Simulation summary

Ba2Be2HfO6 [#166] | r²SCAN shifted to the HSE06 gap | zero-frequency electronic refractive index 1.89 | ε∞ 3.56 | n(589 nm) 1.91 | birefringence in the long-wavelength limit 0.001 | Δn at 589 nm 0.001 | Abbe number Vd 49
TiV2O6 [#12] | r²SCAN+U shifted to the HSE06 gap | zero-frequency electronic refractive index 2.24 | ε∞ 5.02 | n(589 nm) 2.46 | birefringence in the long-wavelength limit 0.158 | Δn at 589 nm 0.153 | optical absorption edge at 1 μm⁻¹ (direct transitions only) 2.26 eV
MoAt3 [#193] | r²SCAN+rVV10 shifted to the HSE06 gap | zero-frequency electronic refractive index 2.71 | ε∞ 7.36 | n(589 nm) 3.34 | birefringence in the long-wavelength limit 0.242 | Δn at 589 nm 0.532 | optical absorption edge at 1 μm⁻¹ (direct transitions only) 2.18 eV
PbSnCl6 [R-3] | r²SCAN+rVV10 shifted to the HSE06 gap | zero-frequency electronic refractive index 1.98 | ε∞ 3.93 | n(589 nm) 2.05 | birefringence in the long-wavelength limit 0.017 | Δn at 589 nm 0.021 | Abbe number Vd 19
TlICl2 [#194] | r²SCAN+rVV10 shifted to the HSE06 gap | zero-frequency electronic refractive index 1.89 | ε∞ 3.58 | n(589 nm) 1.97 | birefringence in the long-wavelength limit 0.509 | Δn at 589 nm 0.602 | Abbe number Vd 15
LiBeBO3 [#2] | r²SCAN shifted to the HSE06 gap | zero-frequency electronic refractive index 1.60 | ε∞ 2.55 | n(589 nm) 1.61 | birefringence in the long-wavelength limit 0.065 | Δn at 589 nm 0.067 | Abbe number Vd 85
MgZn(SO4)2 [P21/c] | r²SCAN shifted to the HSE06 gap | zero-frequency electronic refractive index 1.63 | ε∞ 2.66 | n(589 nm) 1.64 | birefringence in the long-wavelength limit 0.017 | Δn at 589 nm 0.018 | Abbe number Vd 82
CsPuH2Cl8 [P-1] | r²SCAN+rVV10 shifted to the HSE06 gap | zero-frequency electronic refractive index 1.85 | ε∞ 3.43 | n(589 nm) 1.95 | birefringence in the long-wavelength limit 0.066 | Δn at 589 nm 0.077 | optical absorption edge at 1 μm⁻¹ (direct transitions only) 2.69 eV
EuYbI4 [#10] | r²SCAN+rVV10 shifted to the HSE06 gap | zero-frequency electronic refractive index 1.94 | ε∞ 3.78 | n(589 nm) 2.02 | birefringence in the long-wavelength limit 0.088 | Δn at 589 nm 0.134 | Abbe number Vd 12
Li2TlPSe4 [#121] | r²SCAN+rVV10 shifted to the HSE06 gap | zero-frequency electronic refractive index 2.55 | ε∞ 6.51 | n(589 nm) 2.82 | birefringence in the long-wavelength limit 0.054 | Δn at 589 nm 0.045 | optical absorption edge at 1 μm⁻¹ (direct transitions only) 2.31 eV
HoNiSb [F-43m] | r²SCAN shifted to the HSE06 gap (remark: 4f levels left out) | zero-frequency electronic refractive index 3.97 | ε∞ 15.8 | n(589 nm) 4.59 | optical absorption edge at 1 μm⁻¹ (direct transitions only) 1.54 eV | calculated onset–gap separation (E_onset − E_gap) 1.11 eV | optical absorption edge at 10 μm⁻¹ (direct transitions only) 1.58 eV
Co3OF5 [#4] | r²SCAN+U shifted to the HSE06 gap | zero-frequency electronic refractive index 1.80 | ε∞ 3.24 | n(589 nm) 1.90 | birefringence in the long-wavelength limit 0.162 | Δn at 589 nm 0.254 | optical absorption edge at 1 μm⁻¹ (direct transitions only) 2.75 eV